Simulation summary

Q: What does ωB97M-V/SMD//B3LYP-D4 with no outer waters give for [Al(NO<sub>3</sub>)(H<sub>2</sub>O)<sub>5</sub>]²⁺(aq) (octahedral, singlet, ligand bound by 1 O; ligand, in any protonation state: nitrate)?
A: The Al–O(ligand) Wiberg bond index is 0.41, the lowest Wiberg index between aluminum and an aqua ligand is 0.37 and the largest Wiberg index between aluminum and any aqua ligand is 0.38.